Computed values

At the revPBE+D3(BJ) level, the Si2CGe(11-20) surface (R3m, #160) (6.6 Å thick) shows a near-Fermi-level density of states (DOS, window half-width ≈ 0.2 eV) of 0.314 states/eV per atom.

According to DFT-PBEsol, the CoFeSi4(11-20) surface (R-3m, #166) (7.6 Å thick) (remark: doubtful) has a computed VBM–CBM gap of 0.00 eV.

According to rev-vdW-DF2, a freestanding sheet of 2H-tungsten ditelluride (2-layer stack) has a VBM depth below vacuum of 4.86 eV.

At the MACE-MPA-0 (machine-learned potential) level, YTi2S4I (P4/mmm) (remark: doubtful: it relaxed to a cell whose proportions differ from the given one's by over 8%) shows a formation energy from the elements of -1.35 eV atom⁻¹.

At the DFT-PBEsol level, zinc tin antimonide (I-42d, #122) shows a mean atomic volume of 31.1 Å3/atom.

According to r2SCAN+SOC, the TaVC2(110) surface (P4/mmm, #123) (6.5 Å thick) has a computed VBM–CBM gap of 0.00 eV.

According to DFT-PBE, Cu substituting for Cd (site 2 of 2) in MgCd2HgTe4 (Cm) (25% Cu) has a computed largest energy gap near the Fermi level of 0.600 eV and a computed energy of the lowest unoccupied state relative to the highest occupied state of 0.000 eV.

At the DFT-PBE level, the ordered Hf0.5Zr0.5O2(010) surface (P2_1/m, #11) (3.6 Å thick) shows a mean distance to the closest neighbouring atom of 1.995 angstrom, a geometric slab thickness excluding atomic radii of 1.926 angstrom and a shortest nearest-neighbor distance of 1.986 angstrom.

At the DFT-PBEsol level, a film, in (100) orientation, of hafnium oxide (≈8-Å-thick layer) shows a length of lattice vector a of 5.025 angstrom, a lattice parameter b of 5.046 angstrom, a mean distance to the closest neighbouring atom of 1.990 angstrom and a thickness d from the bottommost to the topmost atom of 7.238 angstrom.

According to DFT (r2SCAN), ordered Sn0.375Si0.125Ge0.5 (P-43m, #215) has a bulk modulus B0 of 60 GPa.

According to SevenNet-l3i5 (machine-learned potential), HfGeZrTiO8 (P2, #3) has a shear modulus (VRH average) of 44.54 GPa, a Hill-averaged Young's modulus of 123.2 GPa, a largest normal-mode wavenumber at the simulation cell's Brillouin-zone center of 796.0 cm-1, a mixing enthalpy with respect to C222 Hf2ZrTiO8 and C222 Ge2ZrTiO8 of -1.176 meV per atom, a Voigt-Reuss-Hill Poisson ratio ν_VRH of 0.384 and a polycrystalline longitudinal sound velocity of 6.505 km s⁻¹.

At the DFT-PBE level, Ag substituting for Ni in FeNi4 (C2/m) (1 in 24) shows a near-Fermi-level density of states (DOS, window half-width ≈ 0.4 eV) of 1.142 states/eV per atom, an electron spin polarization in an energy window around EF of -61.61 %, a net μ_spin per cell of 30.84 μ_B and a maximum local spin moment of 2.829 μ_B.

According to SevenNet-l3i5 (machine-learned potential), NiCoAs2 (P-3m1, #164) has a formation energy from the elements of -0.29 eV atom⁻¹.

According to PBEsol+D3, a film, in (11-20) orientation, of ordered Ga0.5Al0.5As (roughly 10 Å in thickness, corresponding to a {110} face of the cubic parent) has a VBM depth below vacuum of 5.18 eV.

At the DFT (r2SCAN) level, a substitutional Al impurity at the Sn site (site 1 of 2) in ordered Sn0.25Ge0.75 (Pmn2_1, #31) (sublattice concentration 1/8) shows a substitution energy E_sub of -0.12 eV.

At the DFT-PBE level, Al substituting for Si in Ni2Si (Pnma) (12.5% Al) shows a near-Fermi-level density of states (DOS, window half-width ≈ 0.4 eV) of 0.431 states/eV per atom.

At the DFT-PBE level, CsCl-type HgMn (Pm-3m, #221) shows a near-Fermi-level density of states (DOS, window half-width ≈ 0.4 eV) of 0.611 states/eV per atom and a maximum local spin moment of 3.816 μ_B. When it is measured, the ordered moment is 3.9 μB (for Mn, neutron diffraction).

At the PET-OMAD-S (machine-learned potential) level, the (11-20) surface of HfTiC (R3m) (7.9 Å film) shows a surface energy of 2.66 J/m^2.

At the PBE+D3(BJ) level, a sheet of HfPtS4 (P2/m) (1 layer) (remark: doubtful: the cell's symmetry or starting geometry may have kept it from a lower structure) shows a VBM depth below vacuum of 6.02 eV.

At the r2SCAN+SOC level, a neutral W vacancy in WIrO4 (I41md) (24-atom cell, from the pure elements) (remark: doubtful: it includes the strain energy of another functional's geometry) shows a defect formation energy of 3.30 eV.

At the DFT (r2SCAN) level, the CuAgCo(11-20) surface (P3m1, #156) (5.3 Å thick) (remark: not the ground state) shows a work function of 4.27 eV.

At the optB88-vdW level, the CrB-type calcium monosilicide(001) surface (7.8 Å thick) (remark: doubtful: it includes the strain energy of another functional's geometry) shows a surface energy of 0.98 J/m^2.

According to DFT-PBEsol, the (010) surface of MgScGe2 (Amm2) (6.1 Å film) has a mean distance to the closest neighbouring atom of 2.634 angstrom, a geometric slab thickness excluding atomic radii of 4.326 angstrom and a shortest nearest-neighbor distance of 2.469 angstrom.

At the PBE+D3 level, the neutral P vacancy in AlPS2Se2 (P-4, #81) (cell size N_atoms = 24) (remark: doubtful) shows a net μ_spin per cell of 0.462 μ_B and a maximum local spin moment of 0.093 μ_B.

According to PBE+D4, the neutral Cl vacancy (next to 1 Mg and 2 Zn) in ordered Mg0.5Zn0.5Cl2 (P2/m, #10) (cell size N_atoms = 24) has a net μ_spin per cell of 1 μ_B and a maximum local spin moment of 0.648 μ_B.

At the optB88-vdW level, the niobium monosulfide(11-20) surface (P-6m2, #187) (9.8 Å thick) shows a work function of 4.42 eV.

According to DFT-PBEsol, the (10-10) surface of lonsdaleite (C) (P63/mmc) (10.8 Å film, hydrogen-capped) has a film thickness t between the outermost non-hydrogen atom centers of 9.338 angstrom and a d_min (non-H atoms only) of 1.525 angstrom.

At the DFT-PBE level, a film, in (10-10) orientation, of CuAuSb2 (thickness ≈ 11 Å, Ag substituted for the outermost Sb) shows a work function of 4.48 eV.

According to DFT-PBEsol, the neutral Mo vacancy (site 2 of 3) in Mo3TiCN3 (P3m1, #156) (cell size N_atoms = 32) has a near-Fermi-level density of states (DOS, window half-width ≈ 0.4 eV) of 0.419 states/eV per atom.

At the DFT-PBEsol level, MoW2S8O (Cmmm, #65) shows a density of 3.901 g/cm^3, a mean distance to the closest neighbouring atom of 2.266 angstrom, a length of lattice vector a of 9.061 angstrom, a lattice parameter b of 15.61 angstrom, a unit cell dimension c of 4.431 angstrom and a mean separation ⟨d⟩ between oxygen and its 2 closest neighbors of 2.216 angstrom.

At the SevenNet-0+D3(BJ) (machine-learned potential) level, ordered Cs0.25Rb0.75H (Pm-3m, #221) shows a formation energy from the elements of -0.26 eV atom⁻¹.

According to PET-OMat-S (machine-learned potential), the neutral Nb vacancy in niobium disilicide (P3_212, #153) (27-site supercell, μ_Nb at the Nb-rich limit) has a defect formation energy of 4.11 eV.